Simulation summary

crystal & symmetry & case & theory & result \\
\hline
(11-20)-oriented CuAuPt2 surface & P6_3/mmc, no. 194 & 5.5 Å thick layer & r2SCAN meta-GGA & E_vac − EF 5.26 eV \\
BiAu3Sr4 & I4/mmm, no. 139 & neutral Sr vacancy, relative to the pure elements, supercell of 32 atoms & PET-OMat-S (machine-learned potential) & energy of formation 1.65 eV \\